Simulation summary

single Hf adatom at a densely packed step edge of Pt(100)
functional: r2SCAN+rVV10
remark: the adatom is metastable, as it's lower once it enters or rearranges the surface
distance to the nearest Pt atom (at the step's foot): 2.56 Å
Bader charge (at the step's foot): 1.81 e
magnitude of its Hirshfeld spin moment (at the step's foot): 0.00 μB